Computed values

O₂ScSn [R-3m, rhombohedral], (11-20) face, 6.4 Å film | DFT-PBEsol | E_vac − E_CBM 3.59 eV
P₂S₆Ti [R3, rhombohedral], freestanding sheet, 2 layers | r²SCAN+D3(BJ) | E_vac − E_CBM 5.10 eV